According to HSE, the (001) surface of Au2SnBi [Pmmn, orthorhombic] (7.8 Å film) (remark: doubtful: it includes the strain energy of another functional's geometry) has a γ_surf of 0.36 J/m2.
At the PET-OMat-S (machine-learned potential) level, the (100) surface of InCu3Au4Sn4 [C2/m] (6.6 Å film) shows a γ_surf of 0.54 J/m2.
According to HSEsol, the (110) surface of GdNbO4 [C2/c, monoclinic] (4.8 Å film) (remark: doubtful: it includes the strain energy of another functional's geometry) has a γ_surf of 1.16 J/m2.
At the HSE level, the (010) surface of InGa3N2As2 [Cm, monoclinic] (3.6 Å film) (remark: doubtful: it includes the strain energy of another functional's geometry) shows a γ_surf of -0.11 J/m2.